DFT results

Na2CaHfTe4 (P2/m, monoclinic) by HSE06 → d_min(Hf–first shell) 2.890 angstrom, maximum first-shell Hf–neighbour separation r_max 2.951 angstrom
VFeSb (P63/mmc, hexagonal) by HSE06 (remark: doubtful) → net spin moment 1.34 μ_B/atom
YNbGe (P4/nmm) by PBEsol → crystal density 6.849 g/cc, average nearest-neighbor distance ⟨dNN⟩ 2.821 angstrom, length of lattice vector a 3.989 angstrom, c-axis lattice parameter 7.755 angstrom, mean bond length between the Nb site and its 8 nearest neighbours 2.792 angstrom
cubic perovskite CsHgCl3 by HSE06 (remark: doubtful) → calculated minimum vertical band gap 1.879 eV
Ga7P4As3 (R3m), on the lattice of Al7P4As3 by r2SCAN → calculated minimum vertical band gap 1.488 eV
HgSb2Se2Cl2 (C2/m), +1.6% biaxial strain in the (001) plane by evGW@r2SCAN → calculated minimum vertical band gap 1.998 eV
Hf2Nb2CN3 (P4mm, tetragonal) by OFR2 (remark: doubtful: it includes the strain energy of another functional's geometry) → formation energy -1.48 eV per atom
Na2CuSbS4 (I-42m) by PET-OMAD-S (machine-learned potential) → K0 39 GPa
HfZr3O8 (P1, triclinic) by BEEF-vdW → V/N 12.0 Å³/atom
NbRhGe (F-43m, cubic) by PBEsol → me* 0.20 m_e
BaTeWO6 (P3, trigonal) by r2SCAN → elastic stiffness coefficient c33 40.89 GPa, elastic stiffness coefficient c44 27.77 GPa, νH 0.338, polycrystalline longitudinal sound velocity 3.398 km/s, transverse sound velocity vt of the polycrystalline aggregate 1.683 km/s, elastic-constant Debye temperature TD 221.7 K
L12 NbRu3 (Pm-3m, cubic), (111) in-plane biaxial strain of -1.6% by r2SCAN+rVV10 → density of states within about 0.2 eV of the Fermi energy 1.010 states/eV per atom, Fermi-surface average of vF 5.214 10⁵ m/s, energy relative to the unstrained structure 14.71 meV per atom, half-trace of the in-plane stress tensor (compression negative) -10.48 GPa
tetranickel nitride (Pm-3m, cubic), (001) in-plane biaxial strain of +2.4% by optB88-vdW+SOC → net spin moment 0.27 μ_B/atom
MoAl7 (P2/m, monoclinic) by r2SCAN (remark: doubtful) → electron-phonon coupling constant λ 1.188
Mg2CuGaSe4 (I-42m, tetragonal) by TASK → hole effective mass (harmonic mean over directions) 1.074 m_e
Sr2CuPdAl6 (Amm2, orthorhombic) by PET-MAD-S 1.6 (machine-learned potential) → K0 66 GPa
Sc2PAs (R-3m, rhombohedral) by LAK (remark: doubtful: it includes the strain energy of another functional's geometry) → formation energy -1.50 eV per atom
ScInSe2 (P63/mmc) by PET-OMat-S (machine-learned potential) → V/N 25.8 Å³/atom
Ba2La2O2Se3 (C2/m, monoclinic) by r2SCAN → me* 0.67 m_e
BaMgSb (I4/mmm, tetragonal) by PBEsol+D3 → formation energy -0.77 eV per atom
CaAgSbO4 (I-4) by r2SCAN (remark: without LO-TO splitting) → highest Γ-point phonon frequency 736 cm^-1
Sc2GeSe (P63/mmc, hexagonal), fixed Sc2GeTe cell by r2SCAN → density of states within about 0.2 eV of the Fermi energy 0.131 states/eV per atom
Zn3Y2Mn (P4/mmm, tetragonal) by r2SCAN → calculated bandgap 0.00 eV
W5Pt (Cmmm, orthorhombic) by r2SCAN → elastic-constant Debye temperature TD 286.5 K
cubic boron arsenide, +1% strain applied along the [001] axis by GW (G₀W₀@PBEsol) → calculated bandgap 1.72 eV [expt.: unstrained BAs (cubic, F-43m): band gap 1.81 eV]
Ta2CuRuNi2Ga2 (C222, orthorhombic) by SG4 → V/N 13.6 Å³/atom
Co2NiZnN (P4/mmm) by PBEsol → formation energy -0.18 eV per atom
La2AgCd3 (P-6m2, hexagonal), under 1.5 GPa by HSE06 → calculated bandgap 0.00 eV
Sn2Si3Ge3 (Pm) by PET-OMat-S (machine-learned potential) → Hill-averaged shear modulus GH 38.58 GPa, Young's modulus (Voigt–Reuss–Hill average) 94.62 GPa, Γ-point frequency of the computational cell's topmost phonon branch 375.2 cm^-1, mixing energy relative to SnGe3 and SnSi3 in the Pmn21 structure 16.70 meV per atom, νH 0.226, empirically estimated Vickers hardness 5.825 GPa
W2GeSi3 (P4/nmm, tetragonal) by HISS → density of states within about 0.4 eV of the Fermi energy 0.074 states/eV per atom
Ca2WS5 (C2, monoclinic) by r2SCAN → calculated minimum vertical band gap 1.184 eV
Heusler Co2MnSb, under 1.5 GPa by r2SCAN → V/N 13.2 Å³/atom